Relaxed structures from a DFT study of these cases:
- bulk polar (Pca21) Hf0.5Zr0.5O2; ordered alloy, stress-free
- bulk rock-salt TaN; stress-free
- a shorted capacitor of polar (Pca21) Hf0.5Zr0.5O2 (001) between Ta-ended TaN(111) electrodes; 8 cation planes thick, ordered alloy, rock-salt TaN strained to fit the film, abrupt single-domain model

They can include metastable forms, forms that only their symmetry keeps from distorting, and reference structures, such as a clean host or a free molecule. Many lattices were held, and may come from another functional. Learned potentials proposed many of the starting structures, and made any amorphous part.

A periodic stack of film and electrode (24 Hf, 33 N, 96 O, 40 Ta and 24 Zr atoms), relaxed in r2SCAN+rVV10 with its third lattice vector free:
217
Lattice="5.2453 0 0 0.0046 15.1053 0 0.1102 -5.4669 31.2897" pbc="T T T"
Hf 5.119 4.921 -0.002
Hf 0.016 10.007 0.042
O 3.505 0.963 0.725
O 0.851 1.541 0.729
O 0.851 6.553 0.685
O 3.509 10.91 0.71
O 3.44 5.881 0.767
O 0.869 11.642 0.806
O 4.079 13.586 1.047
O 1.459 14.047 1.044
O 1.418 3.936 1.136
O 4.154 8.519 1.081
O 1.498 8.986 1.085
O 4.083 3.532 1.18
Zr 2.822 -0.106 2.421
Hf 0.222 7.571 2.443
Zr 2.859 9.991 2.446
Hf 0.217 12.674 2.437
Hf 0.212 2.566 2.47
Zr 2.824 4.886 2.488
O 4.59 0.89 3.195
O 1.964 1.574 3.192
O 4.598 5.917 3.211
O 1.964 6.599 3.173
O 4.613 10.984 3.186
O 1.97 11.657 3.191
O 3.901 3.539 3.733
O 1.247 3.924 3.72
O 3.904 8.59 3.661
O 1.252 8.961 3.66
O 3.889 13.638 3.663
O 1.258 14.024 3.671
Hf 5.129 -0.119 4.973
Zr 2.502 2.552 5.012
Hf 5.125 4.902 5.007
Zr 2.52 7.591 4.969
Hf 5.147 9.947 4.959
Zr 2.518 12.633 4.979
O 3.386 10.922 5.65
O 3.382 0.857 5.69
O 0.744 1.556 5.732
O 3.375 5.883 5.691
O 0.752 6.592 5.702
O 0.757 11.636 5.696
O 4.099 8.574 6.207
O 1.454 8.966 6.204
O 4.097 13.613 6.224
O 1.451 14.013 6.223
O 4.082 3.534 6.275
O 1.436 3.932 6.258
Zr 2.839 -0.104 7.515
Hf 0.225 2.577 7.545
Zr 2.84 4.906 7.536
Hf 0.218 7.607 7.495
Zr 2.842 9.965 7.486
Hf 0.238 12.657 7.497
O 1.985 1.602 8.227
O 1.975 6.624 8.193
O 4.619 10.959 8.187
O 2 11.69 8.168
O 4.595 0.895 8.256
O 4.589 5.926 8.255
O 3.908 8.591 8.73
O 1.267 8.982 8.727
O 3.921 -1.472 8.765
O 1.268 -1.073 8.77
O 3.912 3.549 8.815
O 1.268 3.95 8.801
Zr 2.535 7.571 10.018
Hf 5.143 9.954 9.988
Zr 2.523 12.671 10.027
Hf 5.118 -0.123 10.061
Zr 2.515 2.56 10.095
Hf 5.114 4.899 10.069
O 0.744 6.6 10.721
O 3.384 10.944 10.678
O 0.778 11.643 10.705
O 3.403 0.888 10.817
O 0.747 1.566 10.764
O 3.406 5.919 10.832
O 4.094 8.586 11.232
O 1.452 8.97 11.238
O 4.075 -1.485 11.319
O 1.446 -1.09 11.31
O 1.425 3.94 11.345
O 4.069 3.562 11.368
Hf 0.234 7.631 12.492
Zr 2.869 9.961 12.502
Hf 0.262 12.638 12.518
Hf 0.222 2.549 12.575
Zr 2.841 -0.138 12.7
Zr 2.822 4.864 12.694
O 4.676 10.88 13.133
O 1.908 6.605 13.158
O 1.969 1.636 13.274
O 4.59 0.879 13.413
O 1.959 11.589 13.357
O 4.494 6.083 13.546
O 3.999 8.607 13.741
O 1.393 8.913 13.743
O 4.012 -1.658 13.816
O 1.233 -1.122 13.823
O 3.991 3.433 13.887
O 1.194 3.938 13.866
Zr 2.694 7.4 14.907
Hf 5.258 9.929 14.933
Zr 2.517 -2.373 15.096
Hf 4.914 -0.22 15.124
Zr 2.479 2.622 15.084
Hf 4.895 4.88 15.174
O 4.028 11.349 15.727
O 1.089 1.217 15.99
O 1.059 6.262 15.983
O 1.423 8.663 16.221
O 4.04 8.878 16.2
O 1.348 11.166 16.158
O 1.108 3.676 16.348
O 1.063 -1.393 16.368
O 3.84 1.233 16.371
O 3.827 6.373 16.464
O 3.831 -1.45 16.573
O 3.813 3.711 16.595
Zr 2.4 -0.046 17.2
Zr 2.338 5.124 17.233
Hf 5.146 -2.964 17.317
Hf 0.067 7.659 17.342
Hf 5.262 2.309 17.496
Zr 2.5 9.888 17.588
N 3.648 11.48 18.732
N 1.015 0.857 18.791
N 1.088 6.569 18.803
O 3.698 8.245 18.759
O 0.966 -2.063 18.899
O 3.697 2.313 18.947
O 1.013 3.761 18.892
O 3.567 -0.606 18.961
O 3.607 5.23 18.976
Ta 1.902 8.25 20.017
Ta 4.569 9.88 20.001
Ta 1.901 11.451 20.041
Ta 4.46 -2.188 20.18
Ta 1.85 -0.653 20.199
Ta 4.506 0.811 20.238
Ta 1.904 2.296 20.206
Ta 1.89 5.285 20.238
Ta 4.528 6.779 20.179
Ta 4.499 3.807 20.273
N 1.058 9.856 21.326
N 0.993 -2.209 21.477
N 1.016 0.812 21.54
N 1.012 6.824 21.478
N 3.664 8.367 21.512
N 3.651 11.343 21.51
N 3.603 -0.711 21.621
N 3.631 2.301 21.65
N 1.016 3.791 21.554
N 3.637 5.325 21.633
Ta 1.724 -3.776 22.905
Ta 1.74 8.398 22.9
Ta 4.671 9.85 22.917
Ta 4.647 -2.28 23.022
Ta 1.69 -0.754 23.004
Ta 1.694 2.294 23.043
Ta 1.688 5.354 23.033
Ta 4.656 6.875 23.02
Ta 4.654 0.774 23.079
Ta 4.66 3.809 23.09
N 2.77 -2.277 24.133
N 2.777 0.764 24.144
N 2.777 3.838 24.137
N 2.777 6.891 24.12
N 2.817 9.857 24.123
N 5.262 -3.776 24.47
N 5.208 -0.777 24.504
N 5.2 2.283 24.544
N 5.199 5.357 24.509
N 5.251 8.37 24.459
Ta 3.381 -3.771 25.616
Ta 3.339 -0.747 25.599
Ta 3.312 2.314 25.584
Ta 1.026 3.831 25.649
Ta 3.337 5.357 25.597
Ta 3.371 8.363 25.628
Ta 1.061 -2.25 25.664
Ta 1.037 0.748 25.653
Ta 1.043 6.846 25.66
Ta 1.055 9.834 25.674
N 4.392 -2.223 27.046
N 4.375 0.743 27.01
N 4.341 3.841 26.993
N 4.367 6.815 27.04
N 4.388 9.838 27.02
N 1.736 2.293 27.123
N 1.711 5.328 27.129
N 1.763 -3.722 27.151
N 1.736 -0.738 27.151
N 1.74 8.301 27.165
Ta 3.554 -3.716 28.448
Ta 3.478 -0.703 28.433
Ta 3.536 2.26 28.395
Ta 0.837 3.774 28.446
Ta 3.429 5.29 28.412
Ta 0.877 -2.258 28.489
Ta 0.894 0.81 28.455
Ta 0.822 6.833 28.5
Ta 3.528 8.309 28.473
Ta 0.878 9.846 28.455
O 4.44 0.742 29.709
O 4.294 3.822 29.681
O 4.312 6.675 29.742
O 4.363 -2.063 29.819
O 1.622 -0.749 29.827
O 1.624 5.297 29.79
Zr 2.618 -2.984 31.226
Zr 2.674 2.056 31.242
Zr 2.664 7.096 31.18
Hf 5.258 9.591 31.232

A periodic stack of film and electrode (24 Hf, 33 N, 96 O, 40 Ta and 24 Zr atoms), relaxed in r2SCAN+rVV10 with its third lattice vector free:
217
Lattice="5.2453 0 0 0.0046 15.1053 0 -0.7629 -7.4677 31.1918" pbc="T T T"
Zr 2.435 2.468 0.011
Hf 5.153 9.969 0.033
Zr 2.553 12.615 0.018
O 3.355 0.822 0.631
O 0.7 1.53 0.657
O 3.39 5.981 0.655
O 3.408 11.019 0.759
O 0.773 11.565 0.79
O 0.738 6.584 0.909
O 4.011 3.516 1.008
O 1.354 3.985 1.043
O 4.04 8.618 1.104
O 1.385 14.002 1.051
O 1.396 8.949 1.188
O 4.053 13.621 1.21
Hf 0.106 2.597 2.414
Zr 2.721 5.039 2.426
Zr 2.758 -0.1 2.48
Hf 0.115 7.692 2.534
Zr 2.759 9.975 2.487
Hf 0.159 12.638 2.506
O 1.89 1.645 3.063
O 4.5 0.923 3.153
O 4.48 5.975 3.174
O 1.863 6.666 3.243
O 4.532 10.973 3.217
O 1.927 11.709 3.181
O 3.785 3.607 3.615
O 1.139 3.981 3.634
O 3.807 8.622 3.728
O 1.179 9.048 3.749
O 3.833 13.65 3.725
O 1.186 14.071 3.676
Zr 2.416 2.614 4.946
Hf 5.032 -0.086 4.994
Hf 5.033 4.959 4.959
Hf 5.034 9.991 5.043
Zr 2.43 12.672 5.028
Zr 2.402 7.643 5.055
O 3.264 0.884 5.616
O 0.646 1.633 5.624
O 3.278 5.919 5.659
O 0.627 6.661 5.696
O 3.269 10.954 5.687
O 0.638 11.71 5.679
O 1.335 -1.036 6.232
O 3.99 3.57 6.188
O 1.348 3.991 6.192
O 3.985 -1.453 6.252
O 3.976 8.609 6.273
O 1.329 9.034 6.281
Zr 2.756 -0.071 7.523
Hf 0.135 2.625 7.482
Zr 2.753 4.963 7.509
Hf 0.134 12.695 7.534
Hf 0.131 7.66 7.55
Zr 2.757 9.997 7.568
O 1.905 1.667 8.128
O 4.539 0.905 8.156
O 4.529 5.938 8.186
O 1.909 6.699 8.163
O 4.542 10.97 8.196
O 1.911 11.744 8.158
O 3.837 3.576 8.735
O 1.186 3.999 8.738
O 3.834 -1.454 8.774
O 1.193 -1.029 8.767
O 3.841 8.612 8.801
O 1.192 9.036 8.806
Hf -0.208 -0.09 10.035
Zr 2.422 2.607 10.021
Hf -0.204 4.953 10.024
Zr 2.411 7.653 10.075
Hf -0.218 9.983 10.077
Zr 2.414 12.677 10.061
O 3.261 0.866 10.651
O 0.635 1.643 10.665
O 3.262 5.903 10.662
O 0.631 6.676 10.703
O 3.239 10.924 10.664
O 0.614 11.728 10.674
O 3.974 -1.465 11.297
O 1.322 -1.032 11.299
O 3.985 3.57 11.271
O 1.344 3.995 11.265
O 3.962 8.6 11.333
O 1.323 9.037 11.331
Hf 0.148 2.621 12.524
Zr 2.76 4.967 12.547
Hf 0.127 -2.428 12.566
Zr 2.769 -0.097 12.564
Hf 0.141 7.674 12.585
Zr 2.752 10.001 12.616
O 1.94 1.676 13.132
O 4.577 10.907 13.142
O 1.941 11.789 13.109
O 4.565 0.889 13.182
O 4.56 5.916 13.179
O 1.927 6.707 13.185
O 3.849 -1.478 13.826
O 1.21 -1.024 13.834
O 3.867 3.574 13.801
O 1.214 3.991 13.79
O 3.856 8.575 13.87
O 1.196 9.04 13.869
Zr 2.459 2.573 15.017
Hf -0.192 4.962 15.032
Zr 2.353 -2.417 15.088
Hf -0.216 -0.093 15.07
Zr 2.403 7.635 15.121
Hf -0.275 9.967 15.109
O 3.152 10.875 15.475
O 0.549 -3.354 15.551
O 3.273 0.852 15.632
O 0.698 1.619 15.68
O 3.298 5.907 15.669
O 0.619 6.681 15.696
O 3.907 -1.495 16.347
O 1.365 3.992 16.32
O 1.22 -0.98 16.437
O 4.022 3.579 16.38
O 1.227 9.042 16.404
O 3.849 8.561 16.482
Hf 0.056 -2.436 17.544
Hf 0.271 2.642 17.512
Zr 2.801 4.855 17.575
Hf 0.175 7.721 17.629
Zr 2.621 10.078 17.567
Zr 2.841 -0.234 17.658
O 4.547 10.784 17.843
O 1.976 -3.067 17.869
O 4.219 1.242 18.109
O 1.69 6.432 18.101
O 1.657 1.332 18.48
O 4.355 6.175 18.598
Ta 4.481 -4.406 19.88
Ta 1.836 -2.96 19.934
Ta 4.207 1.617 20.077
Ta 1.589 3.072 20.068
Ta 1.714 6.155 20.119
Ta 1.561 0.134 20.235
Ta 4.181 4.67 20.181
Ta 4.249 -1.46 20.265
Ta 4.179 7.623 20.274
Ta 1.72 9.16 20.255
N 0.027 -3.018 21.3
N -0.154 3.109 21.345
N -0.129 9.202 21.337
N -0.178 0.15 21.431
N 0.01 6.122 21.355
N 2.457 -4.402 21.534
N 2.403 -1.4 21.536
N 2.4 4.582 21.535
N 2.465 1.619 21.567
N 2.372 7.619 21.638
Ta 0.541 -1.478 22.736
Ta 3.416 6.114 22.743
Ta 0.54 -4.427 22.773
Ta 3.482 -2.939 22.761
Ta 3.441 0.06 22.787
Ta 0.59 1.649 22.776
Ta 3.496 3.15 22.838
Ta 0.523 4.604 22.779
Ta 0.528 7.659 22.77
Ta 3.455 9.165 22.759
N 1.618 -2.932 23.921
N 1.571 0.081 23.906
N 1.616 3.139 23.932
N 1.583 6.149 23.917
N 1.579 9.147 23.933
N 4.037 -4.468 24.231
N 4.037 -1.421 24.244
N 4.055 1.583 24.23
N 4.041 7.646 24.226
N 4.056 4.669 24.282
Ta -0.138 -5.962 25.435
Ta 2.18 -4.445 25.379
Ta -0.145 -2.932 25.379
Ta 2.175 -1.402 25.373
Ta -0.133 0.086 25.387
Ta 2.189 1.601 25.38
Ta -0.141 3.113 25.383
Ta 2.184 4.658 25.371
Ta -0.123 6.172 25.423
Ta 2.196 7.656 25.413
N 3.202 -5.952 26.843
N 3.184 -2.918 26.792
N 3.157 0.094 26.819
N 3.211 3.103 26.809
N 3.201 6.159 26.846
N 0.554 -4.438 26.895
N 0.538 -1.411 26.893
N 0.551 1.584 26.896
N 0.583 4.628 26.9
N 0.543 7.638 26.938
Ta 2.31 -4.427 28.196
Ta -0.317 -2.92 28.205
Ta 2.266 -1.427 28.213
Ta 2.288 1.602 28.228
Ta -0.271 3.095 28.214
Ta 2.373 4.629 28.205
Ta -0.301 -5.966 28.257
Ta -0.352 0.085 28.267
Ta -0.323 6.124 28.261
Ta 2.334 7.639 28.296
O 0.556 -4.391 29.511
O 3.194 -2.916 29.48
O 3.099 0.094 29.531
O 3.275 3.08 29.476
O 0.659 4.627 29.483
N 0.5 -1.447 29.588
N 0.487 1.607 29.631
N 3.162 6.12 29.635
O 0.537 7.613 29.583
Zr 1.463 0.043 30.978
Hf 4.26 7.487 31.091
Hf 4.352 -2.402 31.183
